First-principles data

compound  symmetry  system  functional  result
LuSeF  P4/nmm  lattice parameters set to LaSeF values  r2SCAN meta-GGA  calculated band-gap energy 2.09 eV
AgLiPd2Hf2  Amm2  -  r2SCAN+D3(BJ)-ATM  N(E) within ~0.2 eV of EF 0.335 states/eV per atom